Calculated properties

## (100)-oriented In2 Nb5 surface in C2/m
the study of adsorption in HSE06+D4 (starting from r²SCAN's structures) results
adsorption energy of H by HSE06+D4: -1.34 eV
adsorption energy of N by HSE06+D4: -3.44 eV
adsorption energy of H less that of N by HSE06+D4: 2.10 eV

## (110)-oriented Hf1 Lu1 Ru2 surface in Fm-3m
the study of adsorption in HSE06+D4 (starting from r²SCAN's structures) results
adsorption energy of H by HSE06+D4: -1.37 eV

## (010)-oriented Cs1 Se3 Sn1 surface in P-1
the study of adsorption in HSE06+D4 (starting from r²SCAN+rVV10's structures) results
remark: at this coverage
adsorption energy of H by HSE06+D4: 0.93 eV

## zinc-blende AlP in F-43m, (110) surface
the study of adsorption in HSE06+D4 (starting from r²SCAN+rVV10's structures) results
adsorption energy of H by HSE06+D4: 0.67 eV

## (11-20)-oriented Ir1 O6 Sr4 surface in R-3c
the study of adsorption in HSE06+D4 (starting from r²SCAN's structures) results
adsorption energy of H by HSE06+D4: -1.10 eV

## (110)-oriented Ga1 N1 Sr1 surface in P4/nmm
the study of adsorption in HSE06+D4 (starting from r²SCAN's structures) results
adsorption energy of H by HSE06+D4: -1.10 eV

## (31-1)-oriented S1 Tl2 Zr4 surface in C2/m
the study of adsorption in HSE06+D4 (starting from r²SCAN's structures) results
adsorption energy of H by HSE06+D4: -1.30 eV

## (10-10)-oriented Al3 B1 Ta5 surface in P6_3/mcm
the study of adsorption in HSE06+D4 (starting from r²SCAN's structures) results
adsorption energy of H by HSE06+D4: -1.03 eV
adsorption energy of OH by HSE06+D4: -1.63 eV
adsorption energy of H less that of OH by HSE06+D4: 0.60 eV

## La4SnTe3 in I4/mmm, (100) surface
the study of adsorption in HSE06+D4 (starting from r²SCAN+rVV10's structures) results
adsorption energy of H by HSE06+D4: 0.07 eV

## (112)-oriented Bi1 Te1 Tl3 surface in P4/nmm, slab: large
the study of adsorption in HSE06+D4 (starting from r²SCAN's structures) results
adsorption energy of H by HSE06+D4: 0.33 eV

## (110)-oriented Cd1 Cu6 Ge1 S8 surface in F-43m
the study of adsorption in HSE06+D4 (starting from r²SCAN's structures) results
adsorption energy of H by HSE06+D4: -0.96 eV

## (100)-oriented Ag2 Cd1 Ge1 Se2 Te2 surface in C2
the study of adsorption in HSE06+D4 (starting from r²SCAN+rVV10's structures) results
adsorption energy of H by HSE06+D4: 1.13 eV

## TlMo3Se3 in P63/m, (10-10) surface
the study of adsorption in HSE06+D4 (starting from r²SCAN's structures) results
remark: at this coverage
adsorption energy of H by HSE06+D4: 0.93 eV
adsorption energy of OH by HSE06+D4: 0.31 eV
adsorption energy of H less that of OH by HSE06+D4: 0.62 eV

## (10-11)-oriented Au17 Rb2 surface in R-3m
the study of adsorption in HSE06+D4 (starting from r²SCAN's structures) results
remark: on one of two sides that nearly tie
adsorption energy of H by HSE06+D4: -0.25 eV
adsorption energy of CO by HSE06+D4: -0.60 eV
adsorption energy of H less that of CO by HSE06+D4: 0.35 eV

## (102)-oriented Cu1 Sb2 Y1 surface in P4/nmm
the study of adsorption in HSE06+D4 (starting from r²SCAN's structures) results
adsorption energy of H by HSE06+D4: -0.33 eV

## (001)-oriented Hf1 N1 Ta2 surface in P4/nmm
the study of adsorption in HSE06+D4 (starting from r²SCAN's structures) results
adsorption energy of H by HSE06+D4: 0.02 eV